## Na2 O7 Si2 Zn2 (space group #40)
r2SCAN results
max. polar LO freq.: 1046 1/cm

## Al2 Ba1 Ir1 (space group #63)
r2SCAN results
electron-phonon resistivity at 300 K: 30.0 micro-ohm cm

## BaCaAl4O8 (space group Imm2)
r2SCAN results
elastic constant C44: 58.2 GPa
elastic constant C55: 55.3 GPa
elastic constant C66: 42.7 GPa

## CuBe2GaSe4 (space group I-42m), electrons
r2SCAN + spin-orbit coupling results
maximum S²σ/τ at 300 K: 8.2 ×10¹⁰ W/(m K² s)
maximum S²σ/τ at 600 K: 27 ×10¹⁰ W/(m K² s)
maximum S²σ/τ at 900 K: 50 ×10¹⁰ W/(m K² s)

## Ni
r2SCAN results
one-dimensional rms displacement of Ni atoms at 0 K: 0.039 Å

## As1 Bi1 Sr2 Zn1 (space group #36), at 600 K
r2SCAN+rVV10 results
phononic part of the thermal conductivity: 0.75 W/m-K
isotopically pure lattice thermal conductivity: 0.75 W/m-K
lattice thermal conductivity including grain-boundary scattering (100 nm grains): 0.63 W/m-K
lattice thermal diffusivity: 0.55 mm²/s
CV: 1.35 MJ/(m³ K)
heat-capacity-weighted anharmonic phonon linewidth as a percentage of frequency: 4.4

## Ga1 Nd3 Ni1 S7 (space group #173)
r2SCAN results
√⟨u_c²⟩ of Nd at 298 K: 0.095 Å
rms displacement of Nd perpendicular to c at 298 K: 0.090 Å
√⟨u_c²⟩ of Ni at 298 K: 0.098 Å
rms displacement of Ni perpendicular to c at 298 K: 0.094 Å
√⟨u_c²⟩ of Ga at 298 K: 0.080 Å
rms displacement of Ga perpendicular to c at 298 K: 0.096 Å

## SrAu3In3 (space group Pmmn)
r2SCAN results
lattice vibrational free energy at 50 K: 15 meV atom⁻¹
lattice vibrational free energy at 100 K: 6 meV atom⁻¹
lattice vibrational free energy at 200 K: -28 meV atom⁻¹
lattice vibrational free energy at 298 K: -73 meV atom⁻¹
lattice vibrational free energy at 600 K: -257 meV atom⁻¹
lattice vibrational free energy at 1000 K: -560 meV atom⁻¹

## Sc3Ir2PdSn3 (space group P-62m)
PBEsol + spin-orbit coupling results
ωp: 2.1 eV
Fermi velocity vF (rms): 0.41 ×10⁶ m/s
total density of states at EF (spin up + spin down): 0.19 per eV per atom
electron–phonon mass-enhancement parameter λ: 0.18
electron-phonon coupling parameter for transport: 0.24
phonon energy at which the cumulative transport electron-phonon coupling reaches half its total: 12 meV

## La3 O6 Y1 (space group #148), electrons
HSE06 + spin-orbit coupling results
Seebeck coefficient S at T = 600 K and doping concentration 1e+18 cm⁻³: -501 μV K⁻¹
Seebeck coefficient S at T = 600 K and doping concentration 1e+19 cm⁻³: -305 μV K⁻¹
Seebeck coefficient S at T = 600 K and doping concentration 1e+20 cm⁻³: -130 μV K⁻¹

## Mg2 N4 Sr1 W1 (space group #31), holes
HSE06 + spin-orbit coupling results
Seebeck coefficient S at T = 600 K and doping concentration 1e+18 cm⁻³: 786 μV K⁻¹
Seebeck coefficient S at T = 600 K and doping concentration 1e+19 cm⁻³: 588 μV K⁻¹
Seebeck coefficient S at T = 600 K and doping concentration 1e+20 cm⁻³: 391 μV K⁻¹
Seebeck coefficient S at T = 600 K and doping concentration 1e+21 cm⁻³: 202 μV K⁻¹

## Ca1 H4 N2 (space group #14), electrons
HSE06 + spin-orbit coupling results
Seebeck coefficient S at T = 300 K and doping concentration 1e+18 cm⁻³: -396 μV K⁻¹
Seebeck coefficient S at T = 300 K and doping concentration 1e+19 cm⁻³: -206 μV K⁻¹
Seebeck coefficient S at T = 300 K and doping concentration 1e+20 cm⁻³: -66 μV K⁻¹

## La1 O6 Sb1 Zr1 (space group #163)
r2SCAN results
Fröhlich coupling constant α for electrons: 3.11
e⁻ polaron binding energy: 197 meV
effective mass of the electron polaron: 1.9 m0
Fröhlich α (holes): 6.05
mean LO phonon frequency ωLO: 62 meV

## Al1 Ba3 F9 (space group #62)
r2SCAN results
RMS atomic displacement (Ba, a axis, 298 K): 0.094 Å
u_rms(Ba) along b at 298 K: 0.111 Å
√⟨u_c²⟩ of Ba at 298 K: 0.096 Å
RMS atomic displacement (Al, a axis, 298 K): 0.085 Å
u_rms(Al) along b at 298 K: 0.096 Å
√⟨u_c²⟩ of Al at 298 K: 0.095 Å

## Ruddlesden-Popper Sr2SnO4 (space group I4/mmm), holes
r2SCAN + spin-orbit coupling results
Seebeck coefficient S at T = 300 K and doping concentration 1e+18 cm⁻³: 642 μV K⁻¹
Seebeck coefficient S at T = 300 K and doping concentration 1e+19 cm⁻³: 444 μV K⁻¹
Seebeck coefficient S at T = 300 K and doping concentration 1e+20 cm⁻³: 252 μV K⁻¹
Seebeck coefficient S at T = 300 K and doping concentration 1e+21 cm⁻³: 87 μV K⁻¹

## O5 Sn2 W1 (space group #14), electrons
HSE06 results
Seebeck coefficient S at T = 900 K and doping concentration 1e+18 cm⁻³: -708 μV K⁻¹
Seebeck coefficient S at T = 900 K and doping concentration 1e+19 cm⁻³: -510 μV K⁻¹
Seebeck coefficient S at T = 900 K and doping concentration 1e+20 cm⁻³: -312 μV K⁻¹
Seebeck coefficient S at T = 900 K and doping concentration 1e+21 cm⁻³: -124 μV K⁻¹